Crystal & Space group & Case & Theory & Remark & Formation energy [eV] \\
\hline
In$_6$Ga$_2$TeSe$_7$ & - & neutral Te on the Ga site (Te$_{\mathrm{Ga}}$) (next to 1 In, 1 Se and 2 Te) in a sheet, 32-atom simulation cell, with respect to the elemental phases & PBEsol & - & 1.98 \\
Sc$_3$CAs & Cmcm, no. 63 & neutral vacant As site (Va$_{\mathrm{As}}$), 30-atom simulation cell, with respect to the elemental phases & PET-OMat-S (machine-learned potential) & - & 3.50 \\
Ta7NbN4 & P3m1 & neutral Ta vacancy (site 2 of 7), 48-atom cell, from the pure elements & r2SCAN & - & 2.59 \\
Ca2PtAl3 & P63/mmc & neutral Al-on-Pt antisite, 36-atom cell, from the pure elements & MS-PBEl & doubtful: it includes the strain energy of another functional's geometry & 2.35 \\